Simulation summary

| Compound | Space group | System | Theory | Remark | Result | expt. |
|---|---|---|---|---|---|---|
| freestanding HfO2 membrane with (011) faces and 8 cation layers, derived from the polar oIII polymorph (Pca2_1) | - | polarization along c, 1 F⁻ adsorbed on the positive surface and 1 O replaced by F on the negative surface per 37 Å² cell | r2SCAN on r2SCAN+rVV10 geometries | not checked against measurements | surface energy (mean of both faces, relative to the crystal and free HF and H2O at 0 K) 1.02 J m⁻²; relative energy (references: monoclinic P21/c bulk, free HF and free H2O, 0 K) 356.2 meV per cation; total energy of the corresponding bulk phase relative to the bulk m-phase (P21/c) 61.7 meV per cation; vacuum level step across the film (positive-polarization side minus negative-polarization side) 2.08 eV | - |
| free-standing TiO2(110) thin film (rutile, P42/mnm, 3 cation layers) | - | clean surface | r2SCAN on r2SCAN+rVV10 geometries | not checked against measurements | surface energy (mean of both faces) 0.95 J m⁻²; abs. face-to-face vacuum-level offset 0.00 eV | - |
| isolated slab with 5 metal-atom layers built from bulk P21/c ZrO2 in the (-111) orientation | - | surface cell: 1 × 2, adsorbates: none | r2SCAN on r2SCAN+rVV10 geometries | not checked against measurements | surface energy (mean of both faces) 1.14 J m⁻²; relative energy ΔE referenced to monoclinic P21/c bulk 315.6 meV per cation; abs. face-to-face vacuum-level offset 0.00 eV | - |
| WSi2 | - | (3 3 -2) face, C11b structure, unreconstructed, vicinal to (110), lowest-energy edge termination in PBEsol at midway chemical potentials, whose least coordinated atom is Si with 5 neighbours, with 1 more Si atom per period than the crystal and its terraces would have | LDA on rescaled PBEsol geometries | not checked against measurements | surface energy (chemical potentials midway between the pure elements' limits) 2.54 J m⁻² | - |
| a free-standing (001) film of 6 cation layers cut from monoclinic (P21/c) Hf0.5Zr0.5O2 | - | Hf and Zr in alternate planes, with 2 NH3 taken up on each face per 27 Å² cell | LDA on r2SCAN+rVV10 geometries | not checked against measurements | surface energy (mean of both faces, relative to the crystal and free NH3 at 0 K) 0.04 J m⁻²; relative energy ΔE taking the bulk m-phase (P21/c) and isolated NH3 at 0 K as zero 11.0 meV per cation; total energy of the corresponding bulk phase relative to the bulk m-phase (P21/c) 0.3 meV per cation; average adsorption energy E_ads per NH3 molecule, referenced to the clean slab (negative if favourable) -1.550 eV | - |
| Al3Zr | I4/mmm, tetragonal | (110)-oriented surface, outer planes as cut: Al2Zr2/Al4/Al2Zr2/Al4 at depths of 0.0/1.4/2.8/4.3 Å, axes: 4.0 × 4.0 × 17.3 Å | rev-vdW-DF2 | not checked against measurements | surface energy (at mid-range chemical potentials) 2.16 J m⁻²; surface energy (Al-poor limit) 2.04 J m⁻²; surface energy (Al-rich limit) 2.28 J m⁻² | - |
| a free-standing (01-11) film of 6 cation layers cut from hexagonal (P-3m1) La2O3 | - | indexed on a 3.9 × 3.9 × 6.1 Å cell, 2×1 cell, with 5 H2O taken up on each face per 55 Å² cell | r2SCAN on r2SCAN+rVV10 geometries | the same calculation in r2SCAN+rVV10 missed its lab check | surface energy (mean of both faces, relative to the crystal and free H2O at 0 K) -0.79 J m⁻²; average adsorption energy E_ads per H2O molecule, referenced to the clean slab (negative if favourable) -1.055 eV | - |
| PtSi | Pnma, orthorhombic | (101)-oriented surface, outer planes as cut: Pt/Pt/Pt2/Si at depths of 0.0/0.1/1.6/1.8 Å, axes: 5.7 × 3.6 × 6.0 Å | r2SCAN+rVV10//rev-vdW-DF2 | not checked against measurements | surface energy (at mid-range chemical potentials) 3.06 J m⁻² | - |
| free-standing (100) film of 7 cation layers cut from body-centred tetragonal (P42/mnm) AlN | - | hkl relative to a 5.3 Å × 5.3 Å × 3.1 Å cell, unpassivated | LDA on r2SCAN+rVV10 geometries | not checked against measurements | surface energy (mean of both faces) 1.78 J m⁻²; E_rel (ref. bulk WZ, P63mc) 340.3 meV per cation; energy of the crystal that it was cut from relative to the bulk wurtzite (P63mc) phase 81.2 meV per cation; abs. face-to-face vacuum-level offset 0.00 eV | - |
| a free-standing (0001) film of 8 cation layers cut from α (corundum, R-3c) Al2O3 | - | indexed on a 4.8 × 4.8 × 13.0 Å cell, in-plane lattice relaxed, with areas as cut, bare | LDA on r2SCAN+rVV10 geometries | not checked against measurements | surface energy (mean of both faces) 2.01 J m⁻²; energy relative to the bulk α (corundum, R-3c) phase 306.3 meV per cation; abs. face-to-face vacuum-level offset 0.00 eV | - |
| C2/m β-Ga2O3 as a free-standing (-201) film of 6 cation layers | - | hkl relative to a 12.2 Å × 3.0 Å × 5.8 Å cell, unpassivated | r2SCAN on r2SCAN+rVV10 geometries | not checked against measurements | surface energy (mean of both faces) 1.08 J m⁻²; energy relative to the bulk β (C2/m) phase 251.9 meV per cation; abs. face-to-face vacuum-level offset 0.00 eV | - |
| Pb | Fm-3m, cubic | (111)-oriented surface, unreconstructed surface | DFT-PBEsol | not checked against measurements | surface energy 0.39 J m⁻² | Pb (fcc, Fm-3m): mean surface energy 0.6 J/m² |
| a free-standing (110) film of 14 cation layers cut from zinc blende (F-43m) ZnO | - | indexed on a 4.5 × 4.5 × 4.5 Å cell, bare | LDA on r2SCAN+rVV10 geometries | not checked against measurements | surface energy (mean of both faces) 1.20 J m⁻²; E_rel (ref. bulk WZ, P63mc) 169.2 meV per cation; energy of the crystal that it was cut from relative to the bulk wurtzite (P63mc) phase 13.2 meV per cation; abs. face-to-face vacuum-level offset 0.00 eV | - |
| AlNi | Pm-3m, cubic | (210)-oriented surface, outer planes as cut: Al/Ni/Al/Ni at depths of 0.0/0.6/1.3/1.9 Å | RPBE//rev-vdW-DF2 | not checked against measurements | surface energy (at mid-range chemical potentials) 1.67 J m⁻² | - |
| ZrSi2 | Cmcm, orthorhombic | (111)-oriented surface, outer planes as cut: Si2/Si/Zr/Zr at depths of 0.0/0.8/0.9/1.7 Å, axes: 3.7 × 14.8 × 3.7 Å | r2SCAN+rVV10//rev-vdW-DF2 | not checked against measurements | surface energy (at mid-range chemical potentials) 1.87 J m⁻² | - |
| MoSi2 | I4/mmm, tetragonal | (102)-oriented surface, outer planes as cut: Si/Si/Mo/Si at depths of 0.0/0.4/0.8/1.2 Å, axes: 3.2 × 3.2 × 7.9 Å | r2SCAN+rVV10//rev-vdW-DF2 | not checked against measurements | surface energy (at mid-range chemical potentials) 2.95 J m⁻² | - |